Computed values

bare β-Si3N4(0001), C atom (bonded to 3 H and C; 3.5 Å above the adsorbate-free surface's top heavy atom; one of 3 alike) of intact adsorbed SiH2(NEt2)2, coverage 0.67 per nm²; r2SCAN ΔSCF on r2SCAN+rVV10 geometries (remark: not checked against measurements; the surface is metastable, as it has a lower form; partly dissociated, with a bond stretched by over 18%; at best metastable, as a reacted form is lower); core-level C 1s binding-energy shift relative to C bonded to 3 H and C in gaseous SiH2(NEt2)2 0.60 eV; initial-state part of the C 1s shift (relative to C bonded to 3 H and C in gaseous SiH2(NEt2)2) 1.46 eV; final-state (screening) part of the C 1s shift (relative to C bonded to 3 H and C in gaseous SiH2(NEt2)2) -0.86 eV
bare (1$\bar{1}$02) surface of α-Al$_2$O$_3$, C atom (bonded to 3 H and Si; one of 3 alike) of intact adsorbed SiMe3Cl, coverage 0.82 per nm²; r2SCAN ΔSCF on r2SCAN+rVV10 geometries (remark: not checked against measurements; at best metastable, as a reacted form is lower); C 1s photoelectron line shift in binding energy, with C coordinated to 3 H and one Si in TMCS vapor set to zero -0.35 eV; initial-state C 1s binding energy shift vs. C bonded to 3 H and Si in gas-phase SiMe3Cl 0.64 eV; final-state contribution to the C 1s core-level shift vs. C bonded to 3 H and Si in gas-phase SiMe3Cl -0.99 eV
(101) face of alpha-cristobalite SiO$_2$ carrying 4.9 hydroxyls per square nanometre as single silanols, C atom (in a molecule with no bond to the surface; bonded to 3 H and N; one of 4 alike) of intact adsorbed SiMe2(NMe2)2, coverage 0.61 per nm²; HSE06 ΔSCF on r2SCAN+rVV10 geometries (remark: not checked against measurements); C 1s core-level shift with respect to C bound to 3 H and N in gaseous bis(dimethylamino)dimethylsilane 0.08 eV
hydroxylated rutile SnO$_2$(110) with terminal OH groups at 4.7 per nm² and bridging OH groups at 4.7 per nm², C atom (in C2H3O2; bonded to 3 H and C) of the adsorbed product of the step OH* + AcOH → OAc* + H2O, coverage 0.78 per nm²; PBEsol ΔSCF on r2SCAN+rVV10 geometries (remark: not checked against measurements; the product may have lower forms); C 1s core-level shift (CLS) from the line of C with bonds to 3 H and to C in gas-phase AcOH -1.41 eV
clean (110) surface of molybdenum, C atom (bonded to 3 H and C; one of 2 alike) of intact adsorbed SiMe3(NEt2), coverage 0.89 per nm²; r2SCAN ΔSCF on r2SCAN+rVV10 geometries (remark: not checked against measurements; the hole is probably overscreened in this small cell; a charge-transfer final state, so the main line may lie higher); core-level C 1s binding-energy shift (relative to C bonded to 3 H and C in gaseous SiMe3(NEt2), after adding the adsorbate-free surface's work function) -0.01 eV
Ir(111), with a quarter layer of O in fcc hollows (2×2), C atom (bonded to 3 H and C; C-C 1.52 Å; one of 2 alike) of intact adsorbed tBuNH2, coverage 0.98 per nm²; r2SCAN ΔSCF on r2SCAN+rVV10 geometries (remark: not checked against measurements); core-level C 1s binding-energy shift (relative to C bonded to 3 H and C in gaseous tBuNH2, after adding the adsorbate-free surface's work function) -0.33 eV; initial-state part of the C 1s shift (relative to C bonded to 3 H and C in gaseous tBuNH2, after adding the adsorbate-free surface's work function) 1.37 eV; final-state (screening) part of the C 1s shift (relative to C bonded to 3 H and C in gaseous tBuNH2, after adding the adsorbate-free surface's work function) -1.70 eV
clean (0001) surface of ruthenium, C atom (bonded to O and Cr, and to 3 Ru of the surface; one of 3 alike) of intact adsorbed Cr(CO)6, coverage 0.99 per nm²; PBEsol ΔSCF on r2SCAN+rVV10 geometries (remark: not checked against measurements; at best metastable, as a reacted form is lower); C 1s CLS with the bare substrate's work function added, vs. gaseous Cr(CO)$_6$ (C site bonded to O and Cr) -2.93 eV
AlN(0001) with 75% F coverage relative to the top-layer Al sites, C atom (bonded to 3 H and C; C-C 1.48 Å) of intact adsorbed acetylacetone (enol), coverage 1.00 per nm²; r2SCAN ΔSCF on r2SCAN+rVV10 geometries (remark: not checked against measurements; the slab has an unscreened polarization field; a bond of the surface opens); C 1s binding energy shift relative to C bonded to 3 H and C in gas-phase Hacac (1.49 Å from its heavy neighbor) 0.06 eV; initial-state part of the C 1s shift (relative to C bonded to 3 H and C in gaseous Hacac, 1.49 Å from its heavy neighbour) 1.02 eV; final-state (screening) part of the C 1s shift (relative to C bonded to 3 H and C in gaseous Hacac, 1.49 Å from its heavy neighbour) -0.96 eV
bare monoclinic HfO2(-111), C atom (bonded to 3 H and C; one of 4 alike) of intact adsorbed Si(OEt)4, coverage 0.76 per nm²; r2SCAN ΔSCF on r2SCAN+rVV10 geometries (remark: not checked against measurements); C 1s core-level shift (CLS) relative to C bonded to 3 H and C in gas-phase Si(OEt)4 0.01 eV; initial-state part of the C 1s shift (relative to C bonded to 3 H and C in gaseous Si(OEt)4) 1.03 eV; final-state (screening) part of the C 1s shift (relative to C bonded to 3 H and C in gaseous Si(OEt)4) -1.02 eV
clean (110) surface of tungsten, C atom (in C3NiO3; bonded to O and Ni, and to 3 W of the surface; one of 2 alike) of the adsorbed product of the step Ni(CO)4 → Ni(CO)3* + CO*, coverage 0.88 per nm²; RPBE ΔSCF on r2SCAN+rVV10 geometries (remark: not checked against measurements; the product may have lower forms); C 1s CLS with the bare substrate's work function added, vs. gaseous Ni(CO)$_4$ (C site bonded to O and Ni) -4.34 eV
p(2×2) asymmetric-dimer reconstruction of clean Ge(100), C atom (in C6H18HfN3; bonded to 3 H and N; C-N 1.45 Å; one of 2 alike) of the adsorbed product of the step Hf(NMe2)3* → Hf(NMe2)2* + NMe2* (earlier: Hf(NMe2)4 dissociates at its bond to NMe2), coverage 0.78 per nm²; r2SCAN ΔSCF on r2SCAN+rVV10 geometries (remark: not checked against measurements; the product may have lower forms); C 1s CLS referenced to C bonded to 3 H and N in free Hf(NMe2)4, average of 8 like atoms -0.41 eV; C 1s ΔE$_i$, initial-state part, relative to C bonded to 3 H and N in gaseous Hf(NMe2)4, averaged over 8 such atoms 1.33 eV; screening (final-state) component of the C 1s XPS shift relative to the 8-atom average for C bonded to 3 H and N in free Hf[N(CH3)2]4 molecules -1.74 eV
4H-silicon carbide, phosphorus-on-carbon substitution paired with a silicon vacancy defect, 4H polytype, charge -3, on the Si site with 4 C at 1.88 to 1.89 Å and the C site with 4 Si at 1.89 Å, atom: C with 3 Si at 1.78 Å, 2.1 Å from the defect; PBEsol ΔSCF on r2SCAN geometries (remark: such values missed their lab check); C 1s binding energy shift with respect to the corresponding site in the pristine bulk -2.79 eV; C 1s core-level shift with respect to the site-averaged pristine bulk value -2.81 eV
bare C54-TiSi2(001), C atom (bonded to H and 2 C, and to Si of the surface) of intact adsorbed RuCp2, coverage 0.64 per nm²; r2SCAN ΔSCF on r2SCAN+rVV10 geometries (remark: not checked against measurements; the thin slab distorts; the surface is metastable, as it has a lower form; partly dissociated, with a bond stretched by over 18%; a bond of the surface opens); C 1s core-level shift relative to C bonded to H, 2 C and Ru in gas-phase RuCp2 (adsorbate-free surface's work function added) -2.14 eV; initial-state part of the C 1s shift (relative to C bonded to H, 2 C and Ru in gaseous RuCp2, after adding the adsorbate-free surface's work function) 0.12 eV; final-state (screening) part of the C 1s shift (relative to C bonded to H, 2 C and Ru in gaseous RuCp2, after adding the adsorbate-free surface's work function) -2.26 eV
clean (010) face of orthorhombic NiSi (Pnma, shortest axis b), C atom (bonded to H, N and C, and to Si of the surface) of intact adsorbed pyrrole, coverage 0.89 per nm²; RPBE ΔSCF on r2SCAN+rVV10 geometries (remark: not checked against measurements; the thin slab distorts; the surface is metastable, as it has a lower form); core-level C 1s binding-energy shift (relative to C bonded to H, N and C in gaseous pyrrole, after adding the adsorbate-free surface's work function) -0.72 eV
clean (111) surface of platinum, C atom (in CH2O; bonded to 2 H and O, and to Pt of the surface) of the adsorbed product of the step OMe* → H2C=O* + H* (earlier: OMe is adsorbed alone), coverage 0.94 per nm²; RPBE ΔSCF on r2SCAN+rVV10 geometries (remark: not checked against measurements; the program warned about the relaxation's electronic state; the product may have lower forms); core-level C 1s binding-energy shift (relative to C bonded to 3 H and O in gaseous MeOH, after adding the adsorbate-free surface's work function) -2.32 eV
amorphous Ta$_2$O$_5$ with a surface OH density of 4.7 nm⁻², C atom (in C8H19N2Ta; bonded to 2 H, N and C; C-N 1.46 Å, C-C 1.52 Å) of the adsorbed product of the step O-H* + O-Ta(NtBu)(NEt2)2* → (O)2Ta(NtBu)(NEt2)* + HNEt2 (earlier: Ta(NtBu)(NEt2)3 binds at O-H and loses NEt2 as HNEt2), coverage 0.79 per nm²; PBEsol ΔSCF on r2SCAN+rVV10 geometries (remark: not checked against measurements; one small patch, and a learned potential made the glass; the surface is metastable, as it has a lower form; the product may have lower forms); core-level C 1s binding-energy shift (relative to C bonded to 2 H, N and C in gaseous Ta(NtBu)(NEt2)3, a mean over 6 such atoms) -0.81 eV
clean ($\bar{1}$11) face of ZrO$_2$ in the monoclinic phase, C atom (bonded to 3 H and N; one of 3 alike) of intact adsorbed NMe3, coverage 0.75 per nm²; PBEsol ΔSCF on r2SCAN+rVV10 geometries (remark: not checked against measurements); core-level C 1s binding-energy shift (relative to C bonded to 3 H and N in gaseous NMe3) -0.21 eV
bare RuAl(110), C atom (in C2H5N; bonded to 2 H and N, and to Ru of the surface) of reacted Ta(NMe2)5 (split into C8H24N4Ta (on Al and Ru), C2H5N (on Al and Ru) and H (on Ru)), coverage 1.00 per nm²; PBEsol ΔSCF on r2SCAN+rVV10 geometries (remark: not checked against measurements; other products may be lower); C 1s BE shift (adsorbate-free surface WF added, ref. C bonded to 3 H and N in PDMAT gas) -0.93 eV
bare Cu(111), C atom (in CH3; bonded to 3 H, and to 3 Cu of the surface) of the adsorbed product of the step AlMe3 → AlMe2* + Me*, coverage 1.14 per nm²; RPBE ΔSCF on r2SCAN+rVV10 geometries (remark: not checked against measurements; the product may have lower forms); C 1s CLS (reference: C bonded to 3 H and Al in TMAl gas, WF of the adsorbate-free surface added) -1.13 eV
hydroxyl-covered wurtzite-type ZnO(0001) bearing 5.6 bridge-bonded OH groups per square nanometer, C atom (bonded to 3 H and C) of intact adsorbed EtSH, coverage 0.92 per nm²; PBEsol ΔSCF on r2SCAN+rVV10 geometries (remark: not checked against measurements; the slab has an unscreened polarization field; at best metastable, as a reacted form is lower; a bond of the surface opens); C 1s core-level shift vs. C bonded to 3 H and C in gaseous EtSH -2.06 eV
bare Ta(110), C atom (in C2H2; bonded to H and C, and to 3 Ta of the surface; one of 2 alike) of reacted C2H4 (split into C2H2 (on Ta) and 2 × H (on Ta)), coverage 0.81 per nm²; r2SCAN ΔSCF on r2SCAN+rVV10 geometries (remark: not checked against measurements; other products may be lower); vacuum-referenced C 1s binding-energy shift (work function of the adsorbate-free surface added) vs. gas-phase C$_2$H$_4$ (C bonded to 2 H and C) -2.53 eV; C 1s core-level shift in the initial-state approximation (referenced to C bonded to 2 H and C in gas-phase C$_2$H$_4$, with the pre-adsorption work function added) 1.34 eV; screening contribution to the C 1s binding energy shift with respect to C bound to 2 H and C in gaseous C$_2$H$_4$ (adsorbate-free surface work function added) -3.87 eV
clean (111) surface of rhodium, C atom (in C2H5N; bonded to 2 H and N, and to Rh of the surface) of the adsorbed product of the step NMe2* → MeN=CH2* + H* (earlier: NMe2 is adsorbed alone), coverage 1.01 per nm²; RPBE ΔSCF on r2SCAN+rVV10 geometries (remark: not checked against measurements; the product may have lower forms); core-level C 1s binding-energy shift (relative to C bonded to 3 H and N in gaseous HNMe2, after adding the adsorbate-free surface's work function) -2.30 eV
bare Co(0001), C atom (in CH3N; bonded to 3 H and N) of the adsorbed product of the step NMe2* → NMe* + CH3* (earlier: NMe2 is adsorbed alone), coverage 1.19 per nm²; PBEsol ΔSCF on r2SCAN+rVV10 geometries (remark: not checked against measurements; the product may have lower forms); core-level C 1s binding-energy shift (relative to C bonded to 3 H and N in gaseous HNMe2, after adding the adsorbate-free surface's work function) -1.18 eV
silicon (100) surface in the 2×1 reconstruction with one chlorine atom bonded to each dimer atom, C atom (in CH2O; bonded to 2 H and O, and to Si of the surface) of reacted HCHO (inserted into a surface Si-Si bond), coverage 0.85 per nm²; r2SCAN ΔSCF on r2SCAN+rVV10 geometries (remark: not checked against measurements; other products may be lower); C 1s core-level shift with respect to gaseous HCHO (its C bound to 2 H and O) -3.71 eV; initial-state component of the C 1s core-level binding energy shift, referenced to C bonded to 2 H and O in isolated gas-phase HCHO -0.36 eV; final-state part of the C 1s binding-energy shift vs. C bonded to 2 H and O in gas-phase HCHO -3.35 eV